Within PBEsol, a CuInP2S6-type monolayer of CuScP2Se6 (relaxed from a polar start, dipole pointing up) (remark: the same calculation in r2SCAN+rVV10 missed its lab check; another form is lower than the polar one) is found to have a height of the mobile cation above the layer's middle of 1.139 Å.